When Hf0.5Zr0.5O2:(Sc,W) in the polar Pca2₁ phase, on 12.5% and 6.25% of cation sites respectively (stress-free, single Hf13Zr13Sc4W2O64 special quasirandom structure, collective polarization reversal through the Pbcm intermediate with oxygen crossing the cation planes) is calculated with r²SCAN+rVV10 (remark: not checked against measurements), the switching barrier is 160.6 meV per formula unit, the energy of the reversed state relative to the start, with the dopants left in place is 0.3 meV per formula unit and the spontaneous polarization (half the charge switched along c) is 70.9 μC/cm².
We ran r2SCAN meta-GGA on polar orthorhombic (Pca21) HfO2 with Sc on 6.25% of the cation sites and compensating vacancies on 1.56% of the O sites (Hf30Sc2O63 SQS (one configuration), (001) film strained biaxially by -2%, collective polarization reversal with role reversal of polar and spacer layers) (remark: not checked against measurements) and found that its switching barrier is 73.5 meV per formula unit, its energy of the reversed state relative to the start, with the dopants left in place is 17.2 meV per formula unit and its spontaneous polarization (half the charge switched along c) is 54.4 μC/cm².